First-principles data

formula, symmetry, system, functional, remark, result
orthorhombic Ga2Al3N5, Imm2, "Cd at the Al position (CdAl) (site 2 of 2), 1 in 15", DFT-LDA, doubtful: it includes the strain energy of another functional's geometry, ΔE_sub 6.2 eV
cubic Mn4CuS8(001), F-43m, 9.2 Å film, HSE, not the ground state, electronic density of states near the Fermi level (within about 0.2 eV) 0.155 states/eV per atom; spin polarisation near the Fermi level 100 %; maximum local spin moment 3.789 μ_B
D03 Fe3Ge(110), -, 8.0 Å film, PBEsol+DMFT, -, long-time d-shell moment in the paramagnet (maximum over sites) 2.466 μ_B; largest instantaneous d-shell moment m_inst 2.706 μ_B
monoclinic V9Ir(100), C2/m, 12.0 Å film, HSEsol, -, electronic density of states near the Fermi level (within about 0.2 eV) 0.860 states/eV per atom
Sr4Ca4SiGe3, I4mm, -, GGA-PBEsol, -, V/N 31 Å³/atom
tetragonal TiW7, P-4m2, "Zr at the Ti position (ZrTi), 1 in 4", r²SCAN+SOC, doubtful: it includes the strain energy of another functional's geometry, ΔE_sub 0.8 eV
In3Ga5N8, Cm, "neutral Ga vacancy (site 3 of 3), 32-atom cell", r²SCAN, -, average outward breathing displacement of the defect's nearest neighbours 0.266 Å; maximum atomic displacement in the host lattice 0.310 Å
tetragonal Fr2PtH2, I4/mmm, -, HSE, -, calculated lowest direct band-gap energy E_dir 2.036 eV; reciprocal of the direction-averaged inverse hole effective mass 1.067 mₑ